DFT results

We ran harmonic transition-state theory on optB88-vdW//rev-vdW-DF2 on the reaction Al(C2H5)3* + Ti(CH3)Cl3* → Al(C2H5)3Cl* + Ti(CH3)Cl2* on Al-terminated γ-TiAl(110) (remark: the same calculation in rev-vdW-DF2 missed its lab check on barriers; the saddle is only one stage's, and another may be higher; DFT didn't follow the whole path) and found that its log10 of the forward rate constant in s⁻¹ at 200 °C, per site at unit coverages is 8.5, its log10 of the forward rate constant in s⁻¹ at 300 °C, per site at unit coverages is 9.6, its log10 of the forward rate constant in s⁻¹ at 400 °C, per site at unit coverages is 10.4 and its log₁₀(k_−1/s⁻¹), reverse step, per site with θ = 1 for each reacting adsorbate, T = 300 °C is 10.9.
We ran harmonic transition-state theory on optB88-vdW//rev-vdW-DF2 on the reaction Mo((CH3)3CN)* → Mo(CH3C(CH2)(CH3)N)* + H* on Mo(110) (remark: the same calculation in rev-vdW-DF2 missed its lab check on barriers; a bond is so stretched that an adsorbate may be little more than its pieces; a ligand is bound by another atom than usual; the barrier may be too low, as DFT didn't follow the whole path) and found that its base-10 logarithm of the forward reaction rate constant in s⁻¹ at 200 °C is 5.0, its base-10 logarithm of the forward reaction rate constant in s⁻¹ at 300 °C is 6.3 and its base-10 logarithm of the forward reaction rate constant in s⁻¹ at 400 °C is 7.3.
When the reaction CH3C(CH2)NC* → CH2C(CH2)NC* + H* on Ni/Si-terminated NiSi(111) is calculated with harmonic transition-state theory on rev-vdW-DF2 (remark: this method missed its lab check on barriers; the surface itself rearranges; the barrier may be far too high, as the path may not begin at the reactant's lowest pose), the base-10 logarithm of the forward reaction rate constant in s⁻¹ at 200 °C is 0.3, the base-10 logarithm of the forward reaction rate constant in s⁻¹ at 300 °C is 2.6 and the base-10 logarithm of the forward reaction rate constant in s⁻¹ at 400 °C is 4.2.
We ran harmonic transition-state theory on optB88-vdW//rev-vdW-DF2 on the reaction CH3CHCHCH2* → CH2CHCHCH2* + H* on Ru(10-11) (remark: the same calculation in rev-vdW-DF2 missed its lab check on barriers) and found that its base-10 logarithm of the forward reaction rate constant in s⁻¹ at 200 °C is 9.9, its base-10 logarithm of the forward reaction rate constant in s⁻¹ at 300 °C is 10.5, its base-10 logarithm of the forward reaction rate constant in s⁻¹ at 400 °C is 10.8 and its log₁₀(k_−1/s⁻¹), reverse step, per site with θ = 1 for each reacting adsorbate, T = 300 °C is 6.6.
We ran harmonic transition-state theory on r2SCAN+rVV10//rev-vdW-DF2 on the reaction Ni(acac)* + H* → Ni* + Hacac* on Ni(111) (Hacac: acetylacetone (enol), acac: acetylacetonate) (remark: the same calculation in rev-vdW-DF2 missed its lab check on barriers; the saddle is only one stage's, and another may be higher; DFT didn't follow the whole path) and found that its log10 of the forward rate constant in s⁻¹ at 200 °C, per site at unit coverages is -3.5, its log10 of the forward rate constant in s⁻¹ at 300 °C, per site at unit coverages is -0.9, its log10 of the forward rate constant in s⁻¹ at 400 °C, per site at unit coverages is 1.0 and its log₁₀(k_−1/s⁻¹), reverse step, per site with θ = 1 for each reacting adsorbate, T = 300 °C is 9.6.
When CHNH₂* → CHNH* + H* on Co/Si-terminated CoSi(100) is calculated with harmonic transition-state theory on RPBE//rev-vdW-DF2, the base-10 logarithm of the forward reaction rate constant in s⁻¹ at 200 °C is 2.8, the base-10 logarithm of the forward reaction rate constant in s⁻¹ at 300 °C is 4.6, the base-10 logarithm of the forward reaction rate constant in s⁻¹ at 400 °C is 5.9 and the log₁₀(k_−1/s⁻¹), reverse step, per site with θ = 1 for each reacting adsorbate, T = 300 °C is 4.8.
We ran harmonic transition-state theory on RPBE//rev-vdW-DF2 on Al(CH₃)₂Cl* → Al(CH₃)Cl* + CH₃* on Al-terminated Al₃Ta(110) (remark: the saddle has no imaginary mode on a rigid slab) and found that its base-10 logarithm of the forward reaction rate constant in s⁻¹ at 200 °C is 9.2, its base-10 logarithm of the forward reaction rate constant in s⁻¹ at 300 °C is 9.9, its base-10 logarithm of the forward reaction rate constant in s⁻¹ at 400 °C is 10.4, its log₁₀(k_−1/s⁻¹), reverse step, per site with θ = 1 for each reacting adsorbate, T = 300 °C is 9.2 and its base-10 logarithm of the reactive sticking coefficient at 300 °C is -3.1.
We ran harmonic transition-state theory on r2SCAN+rVV10//rev-vdW-DF2 on the reaction Rh(CH2CHCH2)3* → Rh(CH2CHCH2)2* + CH2CHCH2* on Si-terminated MnP-type RhSi(011) (axes b < a < c) (remark: the same calculation in rev-vdW-DF2 missed its lab check on barriers; no saddle, and the path may rise further) and found that its base-10 logarithm of the forward reaction rate constant in s⁻¹ at 200 °C is 9.6, its base-10 logarithm of the forward reaction rate constant in s⁻¹ at 300 °C is 10.2, its base-10 logarithm of the forward reaction rate constant in s⁻¹ at 400 °C is 10.6, its log₁₀(k_−1/s⁻¹), reverse step, per site with θ = 1 for each reacting adsorbate, T = 300 °C is -10.6 and its base-10 logarithm of the reactive sticking coefficient at 300 °C is 0.0.
We ran harmonic transition-state theory on r2SCAN+rVV10//rev-vdW-DF2 on dissociation of adsorbed C₂H₄ into 2 adsorbed CH₂ on the Si-terminated NbSi₂(10-12) surface (remark: the same calculation in rev-vdW-DF2 missed its lab check on barriers) and found that its base-10 logarithm of the forward reaction rate constant in s⁻¹ at 200 °C is 3.0, its base-10 logarithm of the forward reaction rate constant in s⁻¹ at 300 °C is 4.8, its base-10 logarithm of the forward reaction rate constant in s⁻¹ at 400 °C is 6.1, its log₁₀(k_−1/s⁻¹), reverse step, per site with θ = 1 for each reacting adsorbate, T = 300 °C is 0.5 and its base-10 logarithm of the reactive sticking coefficient at 300 °C is -0.9.
We ran harmonic transition-state theory on RPBE//rev-vdW-DF2 on the elementary step Al(CH₂CHCH₂)(C₂H₅)* → Al(CH₂CHCH₂)* + C₂H₅* on NiAl(110) with mixed Al/Ni termination and found that its base-10 logarithm of the forward reaction rate constant in s⁻¹ at 200 °C is 4.3, its base-10 logarithm of the forward reaction rate constant in s⁻¹ at 300 °C is 5.9, its base-10 logarithm of the forward reaction rate constant in s⁻¹ at 400 °C is 7.0 and its log₁₀(k_−1/s⁻¹), reverse step, per site with θ = 1 for each reacting adsorbate, T = 300 °C is 8.6.
We ran harmonic transition-state theory on r2SCAN+rVV10//rev-vdW-DF2 on O-precovered Rh(111) (7.9 × 10¹⁴ O cm⁻²): H₂* → 2 H* (surface cell area 1.01 nm²) (remark: the same calculation in rev-vdW-DF2 missed its lab check on clean surfaces' barriers; the layer rearranges into a higher form than its reference, and a lower one may exist; the search may have missed a lower arrangement of the layer; getting through the layer probably has a higher barrier; the slab's lower magnetic state isn't used) and found that its base-10 logarithm of the forward reaction rate constant in s⁻¹ at 200 °C is 10.5, its base-10 logarithm of the forward reaction rate constant in s⁻¹ at 300 °C is 10.4, its base-10 logarithm of the forward reaction rate constant in s⁻¹ at 400 °C is 10.4, its log₁₀(k_−1/s⁻¹), reverse step, per site with θ = 1 for each reacting adsorbate, T = 300 °C is 8.7 and its log₁₀ of the reaction probability per gas-surface collision at 300 °C, without blocking by the layer is -1.1.
When the dissociation of adsorbed IrO(Me-amd) into adsorbed IrO and adsorbed Me-amd on Ir(111) (Me-amd: N,N'-dimethylacetamidinate) is calculated with harmonic transition-state theory on RPBE//rev-vdW-DF2, the base-10 logarithm of the forward reaction rate constant in s⁻¹ at 200 °C is 11.4, the base-10 logarithm of the forward reaction rate constant in s⁻¹ at 300 °C is 11.7, the base-10 logarithm of the forward reaction rate constant in s⁻¹ at 400 °C is 11.8 and the log₁₀(k_−1/s⁻¹), reverse step, per site with θ = 1 for each reacting adsorbate, T = 300 °C is 5.3.